Calculated properties

compound & space group & method & remark & result \\
\hline
YGaTe3 & Ama2 & r2SCAN+rVV10 & - & electrons per atom (filled shells, Y 4d) 1.8; electrons per atom (filled shells, Ga 4s) 1.1; band centre from the valence band top (filled shells, Ga 4s) -6.96 eV; electrons per atom (filled shells, Ga 4p) 1.9; electrons per atom (filled shells, Te 5s) 1.7; band centre from the valence band top (filled shells, Te 5s) -10.78 eV \\
La$_{2}$Zn$_{6}$Ga$_{3}$ & P$\bar{6}$2m & r2SCAN meta-GGA & - & resistivity times mean free path along worst axis 26.5 ×10⁻¹⁶ Ω m² \\
Sr$_{2}$Ta$_{2}$O$_{5}$N & P4/mmm & r2SCAN meta-GGA & - & unscreened plasma energy of free electrons 3.84 eV; least unscreened plasma energy over polarisations 3.76 eV; lowest plasmon 1.72 eV; width of clear window above plasmon 2.14 eV; sunlight absorbed by an opaque piece 54 %; daylight through a 10 nm film 94 % \\
BaNi$_{2}$SnSb & P4/nmm & r2SCAN meta-GGA & - & states at the Fermi level 0.60 per eV per atom \\
Cu$_{4}$W$_{3}$MoO$_{16}$ & P1 & r2SCAN+U & - & sizes of spin moments (with spin-orbit coupling, Cu) 0.73 μB \\
TaNbNiPd & P4mm & r2SCAN meta-GGA & - & plasma frequency 4.45 eV; rms Fermi velocity 4.72 ×10⁵ m/s; resistivity times mean free path 12.3 ×10⁻¹⁶ Ω m²; lowest plasma frequency 3.77 eV; highest plasma frequency 4.76 eV; resistivity times mean free path along best axis 10.7 ×10⁻¹⁶ Ω m² \\
CoPtZn$_{6}$ & Fmmm & r2SCAN meta-GGA & - & states at the Fermi level 0.27 per eV per atom \\
YCrTiO$_{5}$ & Pbam & r2SCAN+U shifted to the HSE06 gap & - & refractive index at long wavelengths 2.11; electronic permittivity 4.47; refractive index at 589 nm 2.17; birefringence at long wavelengths 0.033; birefringence at 589 nm 0.037; Abbe number 29 \\
ScZrZn$_{17}$ & R3m & r2SCAN meta-GGA & - & elastic constant (C11) 193 GPa; elastic constant (C12) 66.4 GPa; elastic constant (C13) 55.8 GPa; elastic constant (C33) 201 GPa; elastic constant (C44) 65.2 GPa; elastic constant (C14) -2.1 GPa \\
La$_{3}$Pd$_{7}$Au$_{2}$ & R$\bar{3}$m & r2SCAN meta-GGA & - & resistivity times mean free path along worst axis 35.8 ×10⁻¹⁶ Ω m² \\
Cu$_{9}$Ga$_{2}$Ge & P4/mmm & r2SCAN meta-GGA & - & states at the Fermi level 0.28 per eV per atom \\
Ac2MgFeO6 & C2/m & r2SCAN+U & - & field gradient Vzz (Mg) -1.36 ×10²¹ V/m²; field gradient's asymmetry (Mg) 0.13; quadrupole coupling size (Mg) 6.53 MHz; highest NQR line (Mg) 1.95 MHz; field gradient Vzz (Fe) -0.67 ×10²¹ V/m²; field gradient's asymmetry (Fe) 0.47 \\
C6H5N5 & Cc & r2SCAN+rVV10 & - & mean Bader charge (C) 0.34 e; mean Bader charge (H) 0.22 e; mean Bader charge (N) -0.63 e \\
Ni$_{2}$AuIn$_{2}$ & P4/mbm & r2SCAN meta-GGA & metallic, and in good metals electrons carry most of the heat & bulk over shear modulus 3.90; longitudinal sound speed 3.82 km/s; transverse sound speed 1.67 km/s; mean sound speed 1.89 km/s; Debye temperature 223 K; minimum lattice thermal conductivity 0.63 W/(m K) \\
RuTl$_{2}$Cl$_{6}$ & #139 & r2SCAN+rVV10 & - & Neel temperature 25 K; mean field temperature 40 K; Curie Weiss temperature -85 K; magnon bandwidth 16 meV; fastest magnon speed 11 km/s; slowest magnon speed 4.5 km/s \\
LaMnInS3 & Pnma & r2SCAN meta-GGA & - & gap slope with pressure -79.8 meV/GPa; computed gap slope with log volume 3.27 eV; computed least direct gap slope with log volume 2.40 eV; log moment slope with log volume 0.14; hydrostatic bulk modulus 41.0 GPa \\
Pd2PtCu5 & I4/mmm & r2SCAN meta-GGA & - & volume 13 Å³ per atom \\
LaCuMgFeO$_{6}$ & Pc & r2SCAN+U & - & energy above hull 128 meV/atom; density 5.69 g/cm³ \\
Ti$_{3}$MoMn & Cmcm & r2SCAN meta-GGA & - & mean Bader charge (Ti) 0.83 e; mean Bader charge (Mo) -1.60 e; mean Bader charge (Mn) -0.88 e \\
LaCH & C2/m & r2SCAN meta-GGA & - & absorption of a small sphere in water (400 to 700 nm) 34 μm²/μm³; absorption of a small sphere in water (700 to 1350 nm) 11 μm²/μm³ \\
MnFeGa & P6$_{3}$/mmc & r2SCAN meta-GGA & - & shear modulus 79.8 GPa; Young's modulus 203 GPa; Poisson ratio 0.27; density 7.50 g/cm³; hydrostatic bulk modulus 147 GPa; universal anisotropy index 0.37 \\
Cu$_{2}$ZnAlSe$_{4}$ & I$\bar{4}$2m & r2SCAN meta-GGA & - & mean Bader basin volume (Cu) 14.8 Å³; mean Bader basin volume (Zn) 14.5 Å³; mean Bader basin volume (Al) 6.5 Å³; mean Bader basin volume (Se) 30.5 Å³ \\
CuNiSnS$_{4}$ & Imma & r2SCAN meta-GGA & - & net moment 0.1 μB per atom \\
TiRuRhPt & Pmmm & r2SCAN meta-GGA & - & permittivity at 633 nm (ε1) 9.6; permittivity at 633 nm (ε2) 47 \\
NiSnS & P2$_{1}$3 & r2SCAN meta-GGA & - & band centre from the Fermi level (filled shells, S 3p) -4.15 eV \\
C$_{11}$H$_{12}$O$_{5}$ & P1 & r2SCAN+rVV10 & - & electron density of states mass 3.3 m_e; effective density of conduction states at 300 K 1.5e+20 per cm³; distance to the next conduction band 0.25 eV; hole mass 4.9 m_e; hole density of states mass 7.6 m_e; effective density of valence states at 300 K 5.2e+20 per cm³ \\
TaNi$_{4}$Ag & F$\bar{4}$3m & r2SCAN meta-GGA & - & colour CIELAB (L*) 79; colour CIELAB (a*) 7; colour CIELAB (b*) 0.00; colour CIELAB (C*) 7 \\
Cs$_{3}$Sr$_{2}$PbBr$_{9}$ & P$\bar{3}$m1 & r2SCAN+rVV10 & - & energy of formation -2.0 eV per atom \\
La$_{8}$RuCu$_{2}$ & C2/m & r2SCAN meta-GGA & - & field gradient Vzz (Ru) 12.0 ×10²¹ V/m²; field gradient's asymmetry (Ru) 0.98; quadrupole coupling size (Ru) 133 MHz; highest NQR line (Ru) 35.3 MHz; field gradient Vzz (Cu) 2.22 ×10²¹ V/m²; field gradient's asymmetry (Cu) 0.04 \\
ZrNbCu$_{2}$Sn$_{4}$ & P4mm & r2SCAN meta-GGA & - & mean Bader basin volume (Zr) 15.9 Å³; mean Bader basin volume (Nb) 17.4 Å³; mean Bader basin volume (Cu) 14.5 Å³; mean Bader basin volume (Sn) 23.1 Å³ \\
Ba$_{2}$ZnRuO$_{6}$ & Fm$\bar{3}$m & r2SCAN meta-GGA & - & interband ε2 (3 eV) 6.1; interband ε2 (5 eV) 4.9 \\
CaAlSi2 & Pnma & r2SCAN meta-GGA & - & nearest neighbours (Si–Si) 2.33 Å; nearest neighbours (Al–Si) 2.49 Å; nearest neighbours (Ca–Si) 3.00 Å \\